DFT results

YBi3O6 in R-3 / r2SCAN+rVV10 / E_form: -1.91 eV/atom
orthorhombic Ce5Zr3O16 in C222 / r2SCAN+rVV10 / V/N: 12.6 Å³ per atom
monoclinic Bi2O2(SO3) in Pc / r2SCAN+rVV10 / density ρ: 7.16 g cm⁻³ / energy relative to competing phases: 85 meV per atom / E_coh: 4.20 eV/atom
tetragonal Cu2BeGeS4 in I-4 / r2SCAN+rVV10 / density ρ: 4.13 g cm⁻³ / energy relative to competing phases: -4 meV per atom / E_coh: 4.19 eV/atom
Y3Rh2Au3 in P-62m / DFT (r2SCAN) / V/N: 20.7 Å³ per atom
rhombohedral TlAu31S16 (01-12) in R-3m / DFT (r2SCAN) / γ_surf: 0.38 J/m^2
tetragonal Mg3Pt4Ga in I4/mmm / DFT (r2SCAN) / density ρ: 12.61 g cm⁻³ / energy relative to competing phases: -5 meV per atom / E_coh: 4.71 eV/atom / electronic DOS g(E_F): 0.19 per eV per atom
tetragonal Ce2Ni2In in P4/mbm / DFT (r2SCAN) / total magnetic moment per atom: 0.00 μB/atom
Y2Pt2O7 in Fd-3m, (110) surface / band alignment in G0W0 (on r2SCAN's bands) / IP (G0W0, most stable surface): 6.45 eV / depth of the G0W0 quasiparticle conduction band edge below the vacuum level: 3.31 eV
orthorhombic Sr2F5 (010) in Ibam / DFT (r2SCAN) / IP: 8.32 eV
VNiGe in Pnma, (210) surface / DFT (r2SCAN) (remark: on (210), next to Ni) / dissociation barrier of adsorbed CH4 (r2SCAN): 0.85 eV / CH4 dissociation barrier starting from the gas-phase molecule at the r2SCAN level: 0.709 eV / DFT-r2SCAN transition-state energy for bond cleavage in CH4: 0.71 eV
rhombohedral Ho3ScO6 in R-3 / DFT (r2SCAN) / density ρ: 7.62 g cm⁻³ / energy relative to competing phases: -7 meV per atom
perovskite calcium zirconium sulfide in Pnma, neutral vacancy on the sulfur sublattice, S-rich growth conditions / DFT (r2SCAN) / defect formation energy: 3.56 eV
Sr7Hg8CdS16 in P-1 / HSEsol / computed E_gap: 2.90 eV
monoclinic Cu2ZrSe3 in C2/m / r2SCAN+rVV10 / V/N: 20.7 Å³ per atom
tetragonal Nb3Au2 in I4/mmm / r2SCAN+rVV10 / density ρ: 12.77 g cm⁻³ / energy relative to competing phases: -30 meV per atom / E_coh: 5.78 eV/atom / electronic DOS g(E_F): 0.67 per eV per atom
orthorhombic AgHg2BSe4 in Pmn2_1, elements: metals / r2SCAN+rVV10 / formation energy of the most stable exchange antisite pair: 0.13 eV
orthorhombic LaNiGe2 (131) in Cmcm, without spin polarization / DFT (r2SCAN) / γ_surf: 1.09 J/m^2
orthorhombic Ca2GaSn in Amm2 / DFT (r2SCAN) / E_form: -0.68 eV/atom
cubic YTaRu2 (210) in Fm-3m / DFT (r2SCAN) / γ_surf: 2.12 J/m^2
orthorhombic Ta2Nb2Pd in Fmmm, single copper impurity atom / DFT (r2SCAN) / E_sol(Cu): -0.04 eV / ΔH_sol(Cu) at saturation: -0.02 eV / change in supercell volume due to one Cu atom: -2.5 Å³ / change in heat of solution ΔH_sol on going from the elemental reference to saturation: 0.02 eV
orthorhombic diantimony tritelluride in Pnma / HSE06+D3 / total magnetic moment per atom: 0.00 μB/atom
monoclinic Li2Ba2HfS5 (111) in C2/m / DFT (r2SCAN) / γ_surf: 0.52 J/m^2
Hg2Ru2O7 in Fd-3m / DFT (r2SCAN) / E_form: -0.86 eV/atom